[LAK on r2SCAN geometries] amorphous InGaZnO4, O atom (bonded to 3 In and 1 Zn; 3.31 Å from the defect) at interstitial H (charge +1; as a hydroxyl; nearest metals In at 2.4 Å, In at 2.7 Å, Zn at 2.8 Å, Ga at 2.8 Å and In at 2.9 Å) (remark: such values missed their lab check; a learned potential made the glass): electric quadrupole coupling constant C_Q of the O-17 nucleus = -3.15 MHz